First-principles data

1. diamond cubic Si [#227], hydrogen–oxygen complex (H_i–O_i), charge +1, Cs symmetry, local vibrational mode: the 2nd highest of 4, shared by the defect's O and H: r²SCAN harmonic wavenumber 1091 cm-1, harmonic wavenumber (64-site cell, one k-point) 1124 cm-1, harmonic wavenumber (¹⁸O in place of ¹⁶O at the defect's O) 1082 cm-1